{"compound": "Ga4Al2O9", "space_group": "P-3c1", "method": "r²SCAN", "electron effective mass [electron masses]": 0.32}